First-principles data

SevenNet-l3i5 (machine-learned potential) predicts that CuNb<sub>5</sub> in P4/mmm has a shear modulus (Hill average) of 31.50 GPa, a Young's modulus (Hill average) of 89.02 GPa, an elastic constant C11 of 226.5 GPa, an elastic constant C12 of 150.1 GPa, an elastic constant C13 of 146.8 GPa and an elastic constant C33 of 202.8 GPa. MACE-MPA-0 (machine-learned potential) gives Ba2CoCuN in P4/mmm a shear modulus (Hill average) of 18.81 GPa, a Young's modulus (Hill average) of 49.62 GPa, an elastic constant C11 of 72.08 GPa, an elastic constant C12 of 17.89 GPa, an elastic constant C13 of 22.60 GPa and an elastic constant C33 of 172.0 GPa. PET-OMat-S (machine-learned potential) gives NiV<sub>2</sub> in I4/mcm a shear modulus (Hill average) of 68.84 GPa, a Young's modulus (Hill average) of 184.5 GPa, an elastic constant C11 of 274.1 GPa, an elastic constant C12 of 167.4 GPa, an elastic constant C13 of 123.6 GPa and an elastic constant C33 of 356.2 GPa. EAM (force field) gives Cu3Co2PtNi2 in Fmmm a shear modulus (Hill average) of 67.19 GPa, a Young's modulus (Hill average) of 179.0 GPa, a Poisson's ratio (Hill average) of 0.332, a longitudinal speed of sound in a polycrystal of 4.863 km/s, a transverse speed of sound in a polycrystal of 2.440 km/s and an elastic Debye temperature of 361.8 K. PET-OMat-S (machine-learned potential) predicts that Al<sub>2</sub>CoCu in Cmme has a shear modulus (Hill average) of 75.18 GPa, a Young's modulus (Hill average) of 191.9 GPa, a Poisson's ratio (Hill average) of 0.276, a longitudinal speed of sound in a polycrystal of 6.445 km/s, a transverse speed of sound in a polycrystal of 3.585 km/s and an elastic Debye temperature of 511.9 K. SevenNet-0 (machine-learned potential) predicts that F<sub>6</sub>Mg<sub>2</sub>Sr in C2/m has a shear modulus (Hill average) of 27.52 GPa, a Young's modulus (Hill average) of 71.39 GPa, a Poisson's ratio (Hill average) of 0.297, a longitudinal speed of sound in a polycrystal of 5.500 km/s, a transverse speed of sound in a polycrystal of 2.955 km/s and an elastic Debye temperature of 401.5 K. GGA-PBEsol gives Ba<sub>2</sub>O<sub>4</sub>Zr in I4/mmm (in the Ba<sub>2</sub>AlO<sub>4</sub> lattice) a shear modulus (Hill average) of 65.21 GPa, a Young's modulus (Hill average) of 178.5 GPa, an elastic constant C11 of 463.4 GPa, an elastic constant C12 of 138.7 GPa and an elastic constant C13 of 129.3 GPa. MACE-MPA-0 (machine-learned potential) gives Cd<sub>2</sub>InSn in P2<sub>1</sub>/m a shear modulus (Hill average) of 5.27 GPa, a Young's modulus (Hill average) of 15.07 GPa, a highest zone-centre vibration of the computed cell of 112.6 cm⁻¹, a Poisson's ratio (Hill average) of 0.430, a longitudinal speed of sound in a polycrystal of 2.428 km/s and a transverse speed of sound in a polycrystal of 0.848 km/s. PET-OMat-S (machine-learned potential) gives Co<sub>4</sub>GeMn<sub>2</sub>Sb in P4/mmm a shear modulus (Hill average) of 81.47 GPa, a Young's modulus (Hill average) of 211.2 GPa, an elastic constant C11 of 299.0 GPa, an elastic constant C12 of 68.65 GPa, an elastic constant C13 of 143.8 GPa and an elastic constant C33 of 244.1 GPa. PET-OMat-S (machine-learned potential) predicts that BaIrP<sub>2</sub>Rh in I-4m2 has a shear modulus (Hill average) of 43.23 GPa, a Young's modulus (Hill average) of 111.2 GPa, an elastic constant C11 of 183.2 GPa, an elastic constant C12 of 70.83 GPa, an elastic constant C13 of 50.62 GPa and an elastic constant C33 of 106.3 GPa. MACE-MPA-0 (machine-learned potential) predicts that RhTa<sub>5</sub> in C2/m has a shear modulus (Hill average) of 64.18 GPa, a Young's modulus (Hill average) of 176.8 GPa, a Poisson's ratio (Hill average) of 0.378, a longitudinal speed of sound in a polycrystal of 4.522 km/s, a transverse speed of sound in a polycrystal of 2.005 km/s and an elastic Debye temperature of 259.6 K. Stillinger-Weber (force field) gives Hg<sub>2</sub>SSe<sub>3</sub>Zn<sub>2</sub> in R3m a shear modulus (Hill average) of 24.18 GPa, a Young's modulus (Hill average) of 64.41 GPa, an elastic constant C11 of 101.1 GPa, an elastic constant C12 of 49.21 GPa, an elastic constant C13 of 43.36 GPa and an elastic constant C33 of 100.7 GPa.